DFT results

compound & symmetry & system & theory & density of states within about 0.4 eV of the Fermi level [states/eV per atom] \\
\hline
TiRu$_2$Al & P4/mmm & V$_{\mathrm{Ru}}^{0}$, 32 atoms per supercell & r²SCAN+rVV10 & 0.578 \\
LaCuAuGe$_2$ & I$\bar{4}$m2 & - & PBEsol & 0.274 \\
ordered Sn$_{0.4}$Ge$_{0.6}$ & C2/c & - & r2SCAN & 0.078 \\
hexagonal YSi$_2$ & - & Mg$_{\mathrm{Y}}$, 1 in every 8 substituted & r²SCAN+D3(BJ)-ATM & 0.484 \\
Ge$_8$Si$_5$C$_3$ & Cm & Ge$_{\mathrm{C}}^{0}$ (site 1 of 3), 48 atoms per supercell & HSE12s & 0.049 \\
TiCoGe & Pnma & Al substituting for Ge, 1 in 8 & BEEF-vdW & 0.801 \\
Y5Rh2Pd & Fmmm & neutral Rh-on-Y antisite (9-fold site), 32-atom cell & PBEsol & 0.797 \\
YHfB4 & P-3m1 & Ti substituting for Hf, 1 in 9 & r²SCAN+SOC & 0.219 \\
Zr$_{10}$Ta$_2$AsN$_{11}$ & P1 & - & HSE06 & 0.275 \\
TaW$_3$ & P4/mmm & Sc$_{\mathrm{Ta}}$, 1 in every 8 substituted & HSE06 & 0.394 \\
CaCu$_6$O$_8$ & Fm$\bar{3}$m & H$_{\mathrm{i}}^{0}$, 30 atoms per supercell & HSE06 & 0.318 \\
LaAu$_9$Bi$_2$ & C2/m & Si$_{\mathrm{Bi}}$, 1 in every 6 substituted & HSE06 & 0.351 \\
Pd4Cu3Ga & I4/mmm & - & r2SCAN & 0.261 \\
Hf$_2$ZnC & P6$_3$/mmc & B$_{\mathrm{C}}$, 1 in every 8 substituted & r²SCAN+SOC & 0.544 \\
Y$_6$Si$_2$SbTe$_3$ & P$\bar{1}$ & In$_{\mathrm{Si}}$, 1 in every 6 substituted & r2SCAN & 0.254 \\
InBPAs & Pmm2 & - & r²SCAN+D3(BJ)-ATM+SOC & 0.059 \\